Computed values

Ga2AgZr2 (P4/mbm, tetragonal) was studied in r2SCAN, where its interband ε2 (0.5 eV) equals 54, its interband ε2 (0.75 eV) equals 36, its interband ε2 (1 eV) equals 27, its interband ε2 (1.25 eV) equals 25, its interband ε2 (1.5 eV) equals 24 and its interband ε2 (2 eV) equals 20.
Within r2SCAN, Ni4Y3Si4 (Immm, orthorhombic) is found to have an interband ε2 (0.5 eV) of 28, an interband ε2 (0.75 eV) of 23, an interband ε2 (1 eV) of 24, an interband ε2 (1.25 eV) of 21, an interband ε2 (1.5 eV) of 17 and an interband ε2 (2 eV) of 17.